Calculated properties

| formula | space group | theory | ρ_calc [g/cc] | decomposition energy (negative if stable) [meV per atom] | cohesive energy per atom [eV per atom] | DOS at E_F [per eV per atom] |
|---|---|---|---|---|---|---|
| Fe4NiSi3 | P-31m, #162 | r²SCAN | 6.72 | 45 | 4.92 | 0.45 |
| LaGaSb2 | C2221 | r2SCAN+rVV10 | 6.82 | 35 | 4.04 | 0.22 |
| Sn2SbSe6 | P-31m | r2SCAN+rVV10 | 5.78 | 27 | 3.23 | 0.37 |
| KZr5N5 | P4/nmm, #129 | r2SCAN+rVV10 | 4.81 | 193 | 6.62 | 0.39 |